Computed values

- Ta$_{3}$N$_{5}$ (Cmcm, no. 63), Be atom occupying a Ta lattice site (BeTa), 8f site, 6-fold N coordination, ⟨d⟩ = 2.09 Å: r2SCAN meta-GGA nearest-neighbour Be–N distance, charge state +1 1.72 Å, Be off-site displacement, q = +1 0.62 Å, nearest-neighbour Be–N distance, charge state -3 1.64 Å, Be off-site displacement, q = -3 0.78 Å